DFT results

* SiO2(101) (α-cristobalite, 4.9 single silanols/nm²), band of the antisymmetric C-H stretch of CH3 bonded to Si (6 modes per cell) at the reacting site before the step O-SiMe3* + MgCp2 → O-Mg(C5H5)* + Si(C5H5)Me3 (earlier: SiMe3(NMe2) binds at O-H and loses NMe2 as HNMe2), in-plane cell area of 1.6 nm²: GGA-PBEsol (remark: not checked against measurements) absolute IR intensity A per cell (E-field perpendicular to the surface) 7.7 km/mol